Computed values

According to HSE06 ΔSCF, an O atom (bonded to 2 Si at 1.60 to 1.62 Å with an angle of 163°; 2.7 Å from the defect's centre; 3.8 Å into the amorphous SiO2 from the interface) at a Si dangling bond (backed by three O) with added CH3 (charge 0; 2.8 Å into the amorphous SiO2 from the interface) in a stack of SiO2/Si(001) (remark: atoms' shifts narrowly missed their lab check; one small model of the interface) has an O 1s BE shift (reference: mean peak position inside the amorphous SiO2, defect absent) of -0.36 eV. At the r2SCAN ΔSCF on HSE06 geometries level, an O atom (bonded to 1 H at 0.97 Å and 2 Si at 1.71 to 1.76 Å; bonded to the added H; 2.3 Å into the amorphous SiO2 from the interface) at interstitial H (charge +1; 3.3 Å into the amorphous SiO2 from the interface) in a stack of a-Al2O3-coated a-SiO2 (remark: atoms' shifts narrowly missed their lab check; one small model of the interface) shows a XPS binding-energy shift of O 1s from the same atom's defect-free value of 4.42 eV.